DFT results

Calculations on the Σ3 (77-2)/(1 1 10)[1-10] asymmetric tilt grain boundary in bcc Ta with r²SCAN yield a d_min(Ta-Ta) of 2.54 Å.